At the ωB97M-V//ωB97X-D3(BJ) level, dissociative electron ionisation of an isolated RuH(PF3)3 molecule into Ru(PF3)3⁺, atomic hydrogen and 2 outgoing electrons (remark: not checked against measurements) shows a thermodynamic threshold (T = 0 K) of 10.09 eV.

According to ωB97M-V//ωB97X-D3(BJ), the gas-phase dissociative electron attachment e⁻ + triaz → CH3CHNNNCH(CH3)2 + CH3⁻ (parent molecule: the neutral radical of the 1,3-diisopropyltriazenido ligand) (remark: not checked against measurements) has a thermodynamic threshold (T = 0 K) of 1.09 eV.

According to r2SCAN-D4//ωB97X-D3(BJ), dissociative electron ionisation of an isolated WH2F4 molecule into WH2F3⁺, atomic fluorine and 2 outgoing electrons (remark: not checked against measurements) has a thermodynamic threshold (T = 0 K) of 13.52 eV.

According to r2SCAN-D4//ωB97X-D3(BJ), the electron-induced heterolytic cleavage AlCl(PH3) → Al(PH3)⁺ + Cl⁻ in the gas phase (remark: not checked against measurements) has a thermodynamic threshold (T = 0 K) of 6.91 eV.